Calculated properties

Within HSE06 hybrid DFT, NaSrPdAlS<sub>4</sub> in I-4, #82 is found to have a calculated band gap of 1.93 eV.
Within HSE06 hybrid DFT, AgBO<sub>2</sub> in P2<sub>1</sub>/c, #14 is found to have a calculated band gap of 3.11 eV.
Lu<sub>3</sub>AuO<sub>6</sub> in P-1, #2 was studied in HSE06 hybrid DFT, where its calculated band gap equals 3.50 eV.
CdIn<sub>3</sub>GeN<sub>5</sub> in P222<sub>1</sub>, #17 was studied in HSE06 hybrid DFT, where its calculated band gap equals 0.87 eV.
Within HSE06 hybrid DFT, Li2Cr2O7 in P21/c is found to have a calculated band gap of 3.92 eV.
Within DD-r²SCANH with spin-orbit coupling, HgCdBe<sub>3</sub>Se<sub>5</sub> in P2<sub>1</sub>, #4 is found to have a calculated band gap of 2.96 eV.
Within HSE06 hybrid DFT, YSc<sub>7</sub>V<sub>8</sub>O<sub>32</sub> in I-42m, #121 is found to have a calculated band gap of 4.28 eV.
Within G0W0 with spin-orbit coupling, RhAsSe in P2<sub>1</sub>3, #198 is found to have a calculated band gap of 1.55 eV.
PdMo<sub>2</sub>O<sub>8</sub> in Pnnm, #58 was studied in HSE06 hybrid DFT, where its calculated band gap equals 3.28 eV.
Within G0W0 with spin-orbit coupling, Ba3HfO5 in P4/mmm is found to have a calculated band gap of 4.49 eV.
Within HSE06 hybrid DFT, Nb<sub>5</sub>VO<sub>15</sub> in Cc, #9 is found to have a calculated band gap of 3.62 eV.
Within HSE06 hybrid DFT, Nd2MoTe4O14 in P-1 (remark: 4f levels left out) is found to have a calculated band gap of 4.42 eV.
Within HSE06 hybrid DFT, In<sub>2</sub>Al<sub>2</sub>SbAs<sub>3</sub> in C2, #5 is found to have a calculated band gap of 1.27 eV.
Bi2O2Se in I4/mmm was studied in HSE06 hybrid DFT, where its calculated band gap equals 1.13 eV.
Within HSE06 hybrid DFT, TmMoO<sub>4</sub>Br in C2/m, #12 (remark: 4f levels left out) is found to have a calculated band gap of 2.49 eV.
When KBiO3 (phase not stated) is measured, the band gap is 2.04 eV. Within HSE06 hybrid DFT, KBiO<sub>3</sub> in Cmcm, #63 is found to have a calculated band gap of 2.73 eV.